DFT results

Q: What does r²SCAN give for orthorhombic Y2Ti3B2 (Pmmn)?
A: The net magnetic moment is 0.00 μB per atom.

Task: estimate the r²SCAN result for orthorhombic Ru3Au5 (Pmmn).
Answer: net magnetic moment 0.00 μB per atom

Task: estimate the r²SCAN+rVV10 result for tetragonal silicon diselenide (SiSe2) (I-42d).
Answer: net magnetic moment 0.00 μB per atom

Task: estimate the r²SCAN result for orthorhombic CuIn2GeO6 (Amm2) (remark: the magnetic order is undecided).
Answer: net magnetic moment 0.03 μB per atom

Task: estimate the r²SCAN result for K2TlBi2F10 (P21/c).
Answer: net magnetic moment 0.00 μB per atom

Task: estimate the r²SCAN result for monoclinic Hf3O5 (P21/c).
Answer: net magnetic moment 0.00 μB per atom

Task: estimate the r²SCAN+U result for tetragonal Zn5CoMo12Si3O48 (I-4) (remark: the magnetic order is undecided).
Answer: net magnetic moment 0.04 μB per atom

Task: estimate the r²SCAN+U result for monoclinic AgFe4F14 (P21/m).
Answer: net magnetic moment 0.00 μB per atom

Q: What does PBEsol give for MgZnGaNbO6 (R3)?
A: The net magnetic moment is 0.00 μB per atom.

Task: estimate the r²SCAN+U result for cubic NdMn3V4O12 (Im-3) (remark: 4f moments left out).
Answer: net magnetic moment 1.00 μB per atom

Q: What does r²SCAN give for HfV2C (I4/mmm)?
A: The net magnetic moment is 0.00 μB per atom.

Task: estimate the r²SCAN result for monoclinic Sr2Ge2Si (C2/c).
Answer: net magnetic moment 0.00 μB per atom

Task: estimate the PBEsol result for Sc2ZrFe2Ru4Sb3 (I4/mmm) (remark: the magnetic order is undecided).
Answer: net magnetic moment 0.00 μB per atom

Task: estimate the r²SCAN result for Li4O (I41/amd).
Answer: net magnetic moment 0.00 μB per atom

Q: What does r²SCAN give for rhombohedral bismuth trioxide (Bi2O3) (R3m)?
A: The net magnetic moment is 0.00 μB per atom.

Q: What does r²SCAN give for Chevrel phase InMo6Se8 (R-3)?
A: The net magnetic moment is 0.00 μB per atom.

Q: What does r²SCAN give for rhombohedral Pb3In4O12 (R3)?
A: The net magnetic moment is 0.00 μB per atom.

Task: estimate the r²SCAN result for tetragonal MnVN (P4/nmm).
Answer: net magnetic moment 0.00 μB per atom

Q: What does r²SCAN give for cubic Ag3VS4 (P-43m)?
A: The net magnetic moment is 0.00 μB per atom.

Task: estimate the r²SCAN result for tetragonal Li2Mn4GaGe (P4/mmm).
Answer: net magnetic moment 0.00 μB per atom

Task: estimate the r²SCAN result for trigonal Ni3Pd13Te2 (P321) (remark: the magnetic order is undecided).
Answer: net magnetic moment 0.23 μB per atom

Q: What does r²SCAN+rVV10 give for trigonal ErYSeO6 (P312) (remark: 4f moments left out)?
A: The net magnetic moment is 0.00 μB per atom.

Task: estimate the r²SCAN result for ThHf2Fe9 (P63/mmc).
Answer: net magnetic moment 1.55 μB per atom

Task: estimate the r²SCAN+rVV10 result for monoclinic Ga5BiP4 (Pm).
Answer: net magnetic moment 0.00 μB per atom

Q: What does r²SCANh give for orthorhombic BaCaSn (Pnma)?
A: The net magnetic moment is 0.00 μB per atom.

Q: What does r²SCAN give for tetragonal Gd2NbO5 (P4mm)?
A: The net magnetic moment is 0.00 μB per atom.

Task: estimate the r²SCAN result for Dy2PdGeO6 (Imma) (remark: 4f moments left out).
Answer: net magnetic moment 0.00 μB per atom

Q: What does r²SCAN give for brannerite-type magnesium metavanadate (C2/m)?
A: The net magnetic moment is 0.00 μB per atom.

Task: estimate the r²SCAN+rVV10 result for NiAuO2(NO3) (Cmme).
Answer: net magnetic moment 0.00 μB per atom

Q: What does r²SCAN give for monoclinic Zn3InN3 (P2/m)?
A: The net magnetic moment is 0.00 μB per atom.

Task: estimate the r²SCAN result for orthorhombic Y2Ge (Cmcm) (remark: the magnetic order is undecided).
Answer: net magnetic moment 0.03 μB per atom

Task: estimate the r²SCAN result for trigonal Sc2VN3 (P-3m1).
Answer: net magnetic moment 0.00 μB per atom